Calculated properties

1. additional C atom in a-Ta$_{50}$C$_{25}$N$_{25}$, one supercell, lowest-energy site, Ta at 2.07, 2.28, 2.31, 2.35 and 2.44 Å: DFT (r2SCAN) (remark: a most stable site has a host atom moved to another place, and a lower one may have been missed; a learned potential made the glass) C Bader charge -1.72 e, approximate volume change per added C atom 0.7 Å3, max. displacement u$_{max}$ of the host atoms (reached by N) 3.62 angstrom
2. the reaction HCOOH* → COOH* + H* on Ru(0001) precovered with 2.0 CH2CHCHCH2 per nm², 1.02 nm² cell: rev-vdW-DF2 (remark: this method missed its lab check on clean surfaces' barriers) E$_{TS}$ − E$_{IS}$, with the adsorbed reactant as initial state 0.26 eV, E$_{a}$,rev (from separately adsorbed products) 1.12 eV, TS energy shift, covered minus clean surface, gas-referenced 0.04 eV
3. SiH$_{2}$Cl$_{2}$(ads) → SiH$_{2}$Cl(ads) + Cl(ads) on Si-terminated NbSi$_{2}$(10$\bar{1}$2), N(CH$_{3}$)$_{2}$-precovered at 3.9 nm⁻², surface cell area 1.53 nm²: r²SCAN+rVV10//rev-vdW-DF2 (remark: the same calculation in rev-vdW-DF2 missed its lab check on clean surfaces' barriers; the barrier may be far too high, as the path may not begin at the reactant's lowest pose; the layer rearranges into a higher form than its reference, and a lower one may exist; getting through the layer probably has a higher barrier; the saddle is mainly another motion than the bond's breaking; further bonds break past the saddle) transition-state energy relative to the gas-phase reactant 0.03 eV
4. monoclinic HfO$_{2}$, complex formed by Nb at the Hf position and Y at the Hf position, lowest-energy configuration for each charge state: HSEsol (remark: the supercell may bias an open shell's anisotropy; not checked against measurements) ∂E^f/∂ε$_{biax}$, (001) plane, tensile ε > 0, q = +1, E$_{F}$ = VBM -53 meV/%, strain sensitivity of the charged-state formation energy at the VBM, q = +1, uniaxial tensile stress along [100], signed per unit tensile strain 2 meV/%
5. rutile (TiO$_{2}$), Pt at the Ti position, total magnetic moment 1 μB for q = -1 and 0 μB for q = -2: hybrid DFT (HSE06) (remark: the spin is unsure; depends on the cell's size) double acceptor level (-1/-2) above E$_{v}$ 3.11 eV, double acceptor level (-1/-2) below E$_{c}$ 0.31 eV
6. 2H-AlN, complex formed by Ca at the Al position and Ti at the Al position, charge +1, spin 1/2, about C1 symmetry, nucleus: Al with 4 N at 1.86 to 1.94 Å, 1.94 Å from the atom with the most spin: PBEsol on HSE06 geometries e²qQ/h of ²⁷Al 8.10 MHz, spin density integrated over the atom's Voronoi cell 0.002 electrons
7. CH$_{3}$CH$_{2}$CH$_{2}$C* dissociation to CH$_{3}$CH$_{2}$CHC* and H* on C54-phase TiSi$_{2}$(131) with mixed Si/Ti termination (indexed with a < b < c): harmonic transition-state theory on optB88-vdW//rev-vdW-DF2 (remark: the same calculation in rev-vdW-DF2 missed its lab check on barriers) log10(k$_{1}$/s⁻¹), forward step, T = 200 °C 6.9, log10(k$_{1}$/s⁻¹), forward step, T = 300 °C 8.2, log10(k$_{1}$/s⁻¹), forward step, T = 400 °C 9.0, common logarithm of the rate constant of the back reaction in s⁻¹ per site, at 300 °C and unit coverages 8.6
8. adsorbate-free Rh(111) surface, ordered monolayer of the alkyne C10H18 (R-C≡CH → RCC* + ½ H2, R = octyl), packing density 4.6 molecules/nm², 2 per supercell: BEEF-vdW on rev-vdW-DF2 geometries (remark: not checked against measurements) energy change per molecule on reaction of the gas with the uncoated surface (negative if energy is released) -1.93 eV, WF of the uncoated surface 5.36 eV